We ran GGA-PBEsol on Al₂PAs (space group #115) (remark: without LO-TO splitting) and found that its highest zone-center phonon frequency is 413 cm⁻¹.
We ran MACE-MPA-0 (machine-learned potential) on SnGe₃S₂Se₂ (space group #44) (remark: without LO-TO splitting) and found that its highest zone-center phonon frequency is 275 cm⁻¹.
When Ni2PtPd (space group Pmmm) is calculated with EAM (force field) (remark: without LO-TO splitting), the highest zone-center phonon frequency is 255 cm⁻¹.
We ran PBE+D3(BJ) on LaOBiTe₂ (space group #129) (remark: without LO-TO splitting) and found that its highest zone-center phonon frequency is 407 cm⁻¹.
When Sn2GeSi (space group P3m1) is calculated with GGA-PBE (remark: without LO-TO splitting), the highest zone-center phonon frequency is 326 cm⁻¹.
When cubic trilithium bismuthide (under uniaxial strain of -2.25% in the [111] direction) is calculated with GGA-PBEsol (remark: without LO-TO splitting), the highest zone-center phonon frequency is 351 cm⁻¹.
We ran GGA-PBEsol on Na6Cl5I (space group Cmmm) (remark: without LO-TO splitting) and found that its highest zone-center phonon frequency is 248 cm⁻¹.
When aluminium monoselenide (space group #12) is calculated with optB88-vdW (remark: without LO-TO splitting), the highest zone-center phonon frequency is 455 cm⁻¹.
When In₄P₂AsSb (space group #160) is calculated with GFN1-xTB (tight binding) (remark: without LO-TO splitting), the highest zone-center phonon frequency is 331 cm⁻¹.
We ran r²SCAN on platinum dialuminide (space group #139) (-2% (001) biaxial strain) (remark: without LO-TO splitting) and found that its highest zone-center phonon frequency is 439 cm⁻¹.
We ran revPBE+SOC on a 2D sheet of molybdenum(IV) selenide (remark: without LO-TO splitting) and found that its highest zone-center phonon frequency is 339 cm⁻¹.
We ran GGA-PBE on Pb₄SeS₃ (space group #221) (+2.4% (001) biaxial strain) (remark: without LO-TO splitting) and found that its highest zone-center phonon frequency is 108 cm⁻¹.